Simulation summary

Q: What does DFT (PBEsol) give for Pb3Au2Zn2P4 (P-3m1) (+3.6% shear strain between [11-20] and [0001])?
A: The reflectance R at λ = 589 nm is 56.11 %, the refractive index n (λ = 589 nm) is 4.359, the 589 nm extinction coefficient is 3.318, the refractive index n (λ = 193 nm) is 1.030 and the 193 nm extinction coefficient is 2.084.